Calculated properties

When Hf0.5Zr0.5O2 (polar orthorhombic, No. 29) doped with Sr and Ta on 6.25% and 12.5% of the cation sites respectively (stress-free, one quasi-random Hf13Zr13Ta4Sr2O64 cell, lowest unconstrained path found for polarization reversal in 32 formula units) is calculated with LDA (remark: not checked against measurements), the polarization switching barrier is 29.0 meV per formula unit.
We ran HSE06-D3(BJ)//r²SCAN+rVV10 on the reaction O-H* + AlMe2(OiPr) → O-AlMe(OiPr)* + CH4 (first ligand exchange) on hydroxylated monoclinic-phase ZrO2(-111) slab with 2.3 on-top OH, 2.3 bridging OH and 2.3 H2O per nm² (1.33 nm² cell) (remark: not checked against measurements) and found that its energy change on going from the separated reactants to the separated products is -4.02 eV, its reaction energy at the most stable site found, from separated reactants to separated products is -4.05 eV, its E(adsorbed products) − E(separated reactants), before desorption is -4.30 eV and its desorption energy of the gaseous product is 0.28 eV.
We ran binary-encounter-Bethe (BEB) theory on G0W0 levels//ωB97X-D3(BJ) on gaseous YMeCl2 (name: dichloro(methyl)yttrium) (remark: not checked against measurements) and found that its total ionisation cross section σ_ion for 10 eV electrons is 0.0564 Å², its total ionisation cross section σ_ion for 12 eV electrons is 0.496 Å², its total ionisation cross section σ_ion for 15 eV electrons is 2.91 Å², its total ionisation cross section σ_ion for 20 eV electrons is 6.66 Å², its total ionisation cross section σ_ion for 30 eV electrons is 11.2 Å² and its total ionisation cross section σ_ion for 50 eV electrons is 14.6 Å².
We ran optB88-vdW//rev-vdW-DF2 on the decomposition of adsorbed Ru(acac)3 to adsorbed Ru(acac)2 and adsorbed acetylacetonate on the ruthenium (10-15) surface precovered with 5.9 oxygen atoms per square nanometer (1.69 nm² cell, acac: acetylacetonate) (remark: the same calculation in rev-vdW-DF2 missed its lab check on clean surfaces' barriers; the layer rearranges into a higher form than its reference, and a lower one may exist; the search may have missed a lower arrangement of the layer; the clean surface was searched harder than the layer) and found that its transition-state energy relative to that on the clean surface, both referenced to the gas phase is 2.10 eV.
When interstitial O near the interface of amorphous ZrO2 on amorphous Al2O3 (5.1 Å into the amorphous Al2O3 from interface 2, bonded to 2 O at charge +2, bonded to 3 Al at charge -2, Fermi level at the VBM of amorphous ZrO2, against O2 molecules) is calculated with r²SCAN (remark: one site in one model; the defect moves or rebonds away from this site; not checked against measurements), the ΔHf (q = 0) is 0.94 eV and the ΔHf (q = -1) is 2.23 eV.
When thermal ALD of NiAl on Al/Ni-terminated NiAl(110) from Ni(dmap)2, then Al(CH3CH(CH2)CH3)3 (doses: 10 Pa for 2 s then 100 Pa for 10 s, with 5 s purges, dmap: 1-dimethylamino-2-propoxide) is calculated with a mean-field microkinetic model on optB88-vdW//rev-vdW-DF2 (worse than guessing on published processes) (remark: this model missed its lab check; growth from the precursor alone may be false; the model has no sink for the precursor's carbon, so any that stays limits growth; growth, off the film's composition, with solid C favoured; the co-reactant alone keeps depositing its own metal; not yet steady), the net Al atom uptake per ALD cycle at 300 °C is 0.22 atoms/nm² and the net Ni atom uptake per ALD cycle at 300 °C is 23 atoms/nm².
We ran rev-vdW-DF2 on the band of the twist of NH2 bonded to Al and Hf (mixed with the bend of NH bonded to three Al; one mode per cell) at the reacting site after the step N-H* + N-Hf(NH2)3* → (N)2Hf(NH2)2* + NH3 (earlier: HfCl4 binds at N-H and loses Cl as HCl, then NH3 replaces the grafted group's Cl with NH2, releasing HCl (three times)) on saturated AlN(10-10) with one Al–NH2 bond per topmost Al and one N–H bond per topmost N (0.9 nm² cell) (remark: the product may have lower forms) and found that its harmonic wavenumber is 975 cm-1.
When a Si dangling bond (backed by three O) near the interface of SiO2 on Si(110) (4.3 Å into the amorphous SiO2 from interface 2, total charge 0, reaction: Si• + H2O → Si-OH + H) is calculated with RPBE (remark: one path at one site in one model; an end point may not be fully relaxed; the path dips below its end; not checked against measurements), the relative energy of the final state (zero: separated neutral dangling bond and H2O gas molecule) is 0.33 eV.